Simulation summary

Calculations on Ba₂Pd₆SnSb [C2/m] with r2SCAN yield a nearest neighbours (Pd–Sb) of 2.63 Å, a nearest neighbours (Pd–Sn) of 2.64 Å and a nearest neighbours (Ba–Pd) of 3.29 Å.

Calculations on MgPd₄Sn₅ [C2/m] with r2SCAN yield a mean Bader basin volume (Mg) of 6.2 Å³, a mean Bader basin volume (Pd) of 21.2 Å³ and a mean Bader basin volume (Sn) of 22.7 Å³.

Calculations on Na₂CaMnAl₂(PO₄)₂(OH)₂F₄ [P-1] with r²SCAN+U yield a mean electron mass of 0.51 electron masses.

Calculations on monoclinic potassium hexafluoroyttrate with r2SCAN yield an energy above hull of 22 meV/atom, a cohesive energy of 4.77 eV/atom and a density of 2.88 g/cm³.

Calculations on MgZnAl [P-62m] with r2SCAN yield a quadrupole coupling size (Al) of 1.48 MHz and a highest NQR line (Al) of 0.435 MHz.

Calculations on GeAsSe [Pnna] with r²SCAN+rVV10 yield an electron mass (along b) of 0.48 m_e, an electron mass (along c) of 0.49 m_e and an electron mass (along a) of 0.52 m_e.

Calculations on BaAgScS₃ [Pnma] with r2SCAN yield a field gradient Vzz (Ag) of 3.33 ×10²¹ V/m², a field gradient's asymmetry (Ag) of 0.08, a field gradient Vzz (Ba) of -3.31 ×10²¹ V/m², a field gradient's asymmetry (Ba) of 0.14, a quadrupole coupling size (Ba) of 18.9 MHz and a highest NQR line (Ba) of 9.47 MHz.

Calculations on CdNpBr₆ [C2/m] with r²SCAN+rVV10 yield a hole mass (at 3° from c) of 5.1 m_e, a hole mass (along b) of 10 m_e and a hole mass (at 3° from the normal to the bc plane) of 24 m_e.

Calculations on YBi3 [Pmm2] with r²SCAN+rVV10 yield a density of 9.06 g/cm³.

Calculations on Sc₄Pt₂Al [R-3m] with r2SCAN yield a bulk modulus of 108 GPa.

Calculations on HgAlIO₆ [P-31c] with r2SCAN yield a hole mass (in the ab plane) of 1.4 m_e and a hole mass (along c) of 0.78 m_e.

With r²SCAN+rVV10, we obtain for La₄IrAsSe₂ [P2/m] an elastic constant (C44) of 23.8 GPa, an elastic constant (C55) of 47.7 GPa, an elastic constant (C66) of 19.8 GPa, an elastic constant (C15) of -19.0 GPa, an elastic constant (C25) of 12.7 GPa and an elastic constant (C35) of -5.0 GPa.

With r2SCAN, we obtain for Sc3TaN4 [Cmmm] a daylight through a 10 nm film of 85 %, a width of hyperbolic range of 0.00 eV and a mean interband ε2 from 800 to 2500 nm of 6.7.

Calculations on Rb₃NpF₈ [I4/mmm] with r2SCAN yield a sizes of spin moments (with spin-orbit coupling, Np) of 1.68 μB and a net spin moment (with spin-orbit coupling) of 1.88 μB per formula unit.

With r2SCAN, we obtain for PaPuO4 [R-3m] an energy of formation of -3.87 eV per atom.

With r²SCAN+rVV10, we obtain for LiTl₂U₂S₆ [C2/m] a states at the Fermi level of 0.13 per eV per atom.

Calculations on Sc4Co3Pt [R-3m] with r²SCAN+SOC yield an orbital moments (spins along c, Pt) of 0.039 μB and an orbital moments (spins along a, Pt) of 0.037 μB.

Calculations on TbWB₄ [Pbam] with HSE06 (remark: 4f levels left out) yield a calculated least direct gap of 0.52 eV.

With r2SCAN, we obtain for Mg₃Cu₅ [Cmmm] a permittivity at 633 nm (ε1) of -9.5 and a permittivity at 633 nm (ε2) of 8.2.

With r²SCAN+U, we obtain for Li₈MnO₆ [R-3] an energy above hull of 30 meV/atom and a density of 2.88 g/cm³.

Calculations on Ca₂AuGeSi₂ [Fmmm] with r2SCAN yield a mean interband ε2 from 800 to 2500 nm of 15.

With r2SCAN, we obtain for Rh2GaAl [P4/mmm] (remark: metallic, and in good metals electrons carry most of the heat) a bulk over shear modulus of 2.23, a longitudinal sound speed of 6.05 km/s, a transverse sound speed of 3.20 km/s, a mean sound speed of 3.58 km/s, a Debye temperature of 449 K and a minimum lattice thermal conductivity of 1.2 W/(m K).

With r2SCAN, we obtain for RbPdRu₂O₈ [C2/m] a mean Bader basin volume (Rb) of 26.0 Å³, a mean Bader basin volume (Pd) of 12.6 Å³, a mean Bader basin volume (Ru) of 12.5 Å³ and a mean Bader basin volume (O) of 15.5 Å³.

With r²SCAN+rVV10, we obtain for Cs₄Rb₃NaBr₈ [R-3m] a mean Bader charge (Cs) of 0.83 e, a mean Bader charge (Rb) of 0.83 e, a mean Bader charge (Na) of 0.90 e and a mean Bader charge (Br) of -0.84 e.